Task: estimate the optB86b-vdW result for a parallel bilayer of Bi2Se3 on InSe in AbbA BcAbC stacking (sites labeled bottom to top, uppercase for anions and lowercase for cations, strained to the same lattice parameter) (remark: not checked against measurements; sensitive to the choice of valence shells).
Answer: spacing of the atomic planes bounding the van der Waals gap 2.900 Å

Q: What does LDA give for an R-stacked bilayer of trigonal prismatic MoS₂ with the top-layer anions directly above the bottom-layer metal atoms (under +4% biaxial strain, stacking listed bottom to top, anions in uppercase) (remark: not checked against measurements)?
A: The spacing of the atomic planes bounding the van der Waals gap is 2.815 Å, the electrostatic potential jump from the vacuum below to the vacuum above is -101.5 mV, the frequency of the shearing vibration between rigid layers is 26.9 1/cm, the rigid-layer breathing mode frequency is 40.6 1/cm, the energy difference between the two topmost valence bands at K is 112 meV and the difference in mean electrostatic potential at the atomic sites (upper layer minus lower) is -100.3 mV.

Q: What does optB86b-vdW give for a parallel bilayer of InSe in AbbA BccB stacking (under a vertical pressure of 1 GPa, sites lettered from the bottom, anions in capitals) (remark: not checked against measurements; sensitive to the choice of valence shells)?
A: The spacing of the atomic planes bounding the van der Waals gap is 2.841 Å.

Task: estimate the rev-vdW-DF2 result for an α-In₂Se₃ vdW bilayer stacked AcBbA BcCaB with fourfold coordination in the two inner cation planes (under -1% biaxial strain, stacking listed bottom to top, anions in uppercase) (remark: not checked against measurements; a layer's own planes slip at some shifts, so it may keep its form only by symmetry; sensitive to the choice of valence shells).
Answer: spacing of the atomic planes bounding the van der Waals gap 3.048 Å

Q: What does r2SCAN+rVV10 give for PtS₂ on GaS (antiparallel heterobilayer, AbbA BaC stacking) (sites labeled bottom to top, uppercase for anions and lowercase for cations, strained to the same lattice parameter) (remark: not checked against measurements)?
A: The spacing of the atomic planes bounding the van der Waals gap is 3.131 Å, the electrostatic potential jump from the vacuum below to the vacuum above is -93.6 mV, the frequency of the shearing vibration between rigid layers is 15.7 1/cm, the rigid-layer breathing mode frequency is 30.3 1/cm and the Δn_e transferred from the lower to the upper layer is 2.78 ×10¹² cm⁻².

Q: What does r2SCAN+rVV10 give for a parallel bilayer of PtS2 on H-MoTe2 in AbA BcA stacking (sites labeled bottom to top, uppercase for anions and lowercase for cations, strained to the same lattice parameter) (remark: not checked against measurements)?
A: The spacing of the atomic planes bounding the van der Waals gap is 3.153 Å, the electrostatic potential jump from the vacuum below to the vacuum above is -387.8 mV, the frequency of the shearing vibration between rigid layers is 19.2 1/cm, the rigid-layer breathing mode frequency is 26.4 1/cm and the Δn_e transferred from the lower to the upper layer is 12.49 ×10¹² cm⁻².

Q: What does rev-vdW-DF2 give for the MoSSe/WSe₂ heterobilayer with AbA BcB stacking (top layer S-Mo-Se from the bottom up) (sites labeled bottom to top, uppercase for anions and lowercase for cations, strained to the same lattice parameter) (remark: not checked against measurements; sensitive to the choice of valence shells)?
A: The spacing of the atomic planes bounding the van der Waals gap is 3.043 Å.

Q: What does optB86b-vdW give for a van der Waals bilayer of WSSe in AbA BcB registry with the S sides of its two S-W-Se layers facing each other (stacking listed bottom to top, anions in uppercase) (remark: not checked against measurements; sensitive to the choice of valence shells)?
A: The spacing of the atomic planes bounding the van der Waals gap is 3.030 Å.

Q: What does rev-vdW-DF2 give for the SnSe₂ (top)/ZrSe₂ (bottom) bilayer with antiparallel alignment and AbC AcB stacking (sites labeled bottom to top, uppercase for anions and lowercase for cations, strained to the same lattice parameter) (remark: not checked against measurements; sensitive to the choice of valence shells)?
A: The spacing of the atomic planes bounding the van der Waals gap is 2.989 Å.

Task: estimate the optB86b-vdW result for an antiparallel bilayer of WSe2 in AbA BaB stacking (stacking listed bottom to top, anions in uppercase) (remark: not checked against measurements; sensitive to the choice of valence shells).
Answer: spacing of the atomic planes bounding the van der Waals gap 3.188 Å

Task: estimate the r2SCAN+rVV10 result for a 0°-aligned PtSe₂-on-GaSe heterobilayer with AbbA-BcA stacking order (sites labeled bottom to top, uppercase for anions and lowercase for cations, strained to the same lattice parameter) (remark: not checked against measurements).
Answer: spacing of the atomic planes bounding the van der Waals gap 3.172 Å, electrostatic potential jump from the vacuum below to the vacuum above -211.0 mV, frequency of the shearing vibration between rigid layers 14.0 1/cm, rigid-layer breathing mode frequency 23.8 1/cm and Δn_e transferred from the lower to the upper layer 6.19 ×10¹² cm⁻²

Q: What does optB86b-vdW give for an antiparallel bilayer of MoSe2 on WSe2 in AbA BaB stacking (sites lettered from the bottom, anions in capitals, strained to a common lattice) (remark: not checked against measurements; sensitive to the choice of valence shells)?
A: The spacing of the atomic planes bounding the van der Waals gap is 3.180 Å.

Task: estimate the rev-vdW-DF2 result for an R-stacked bilayer of trigonal prismatic WS₂ with the top-layer anions directly above the bottom-layer metal atoms (stacking listed bottom to top, anions in uppercase) (remark: not checked against measurements; sensitive to the choice of valence shells).
Answer: spacing of the atomic planes bounding the van der Waals gap 3.052 Å

Task: estimate the LDA result for a van der Waals stack of two oppositely oriented PtS₂ monolayers in the AbC AcB arrangement (under -2% biaxial strain, stacking listed bottom to top, anions in uppercase) (remark: not checked against measurements).
Answer: spacing of the atomic planes bounding the van der Waals gap 2.691 Å, electrostatic potential jump from the vacuum below to the vacuum above 137.6 mV, frequency of the shearing vibration between rigid layers 22.3 1/cm, rigid-layer breathing mode frequency 31.4 1/cm and difference in mean electrostatic potential at the atomic sites (upper layer minus lower) 127.8 mV

Task: estimate the LDA result for a bilayer of H-WSTe (Te-W-S from the bottom) on MoSe2 in AbA BcB stacking (sites labeled bottom to top, uppercase for anions and lowercase for cations, strained to the same lattice parameter) (remark: not checked against measurements).
Answer: spacing of the atomic planes bounding the van der Waals gap 3.305 Å, electrostatic potential jump from the vacuum below to the vacuum above -1234.5 mV, frequency of the shearing vibration between rigid layers 15.6 1/cm and rigid-layer breathing mode frequency 26.8 1/cm

Task: estimate the r2SCAN+rVV10 result for the PtSe₂ (top)/ZrS₂ (bottom) bilayer with antiparallel alignment and AbC AcB stacking (sites labeled bottom to top, uppercase for anions and lowercase for cations, strained to the same lattice parameter) (remark: not checked against measurements).
Answer: spacing of the atomic planes bounding the van der Waals gap 3.071 Å, electrostatic potential jump from the vacuum below to the vacuum above 14.3 mV, frequency of the shearing vibration between rigid layers 16.7 1/cm, rigid-layer breathing mode frequency 33.4 1/cm and Δn_e transferred from the lower to the upper layer -0.90 ×10¹² cm⁻²